{"formula": "dissociation of adsorbed MoOI₂ into adsorbed MoOI and I on Mo(321)", "xc": "harmonic transition-state theory on optB88-vdW//rev-vdW-DF2", "remark": "the same calculation in rev-vdW-DF2 missed its lab check on barriers; a bond is so stretched that an adsorbate may be little more than its pieces", "log10 kf(200 °C) in s⁻¹": 11.6, "log10 kf(300 °C) in s⁻¹": 11.7, "log10 kf(400 °C) in s⁻¹": 11.7}
{"formula": "dissociation step *CCHCHCO → *CHCHC + *CO on the (0001) facet of Ru", "xc": "harmonic transition-state theory on r2SCAN+rVV10//rev-vdW-DF2", "remark": "the same calculation in rev-vdW-DF2 missed its lab check on barriers; the saddle is mainly another motion than the bond's breaking", "log10 kf(200 °C) in s⁻¹": 4.6, "log10 kf(300 °C) in s⁻¹": 6.2, "log10 kf(400 °C) in s⁻¹": 7.2, "log10(k_rev/s⁻¹) at 300 °C, per site at unit coverages": 1.2}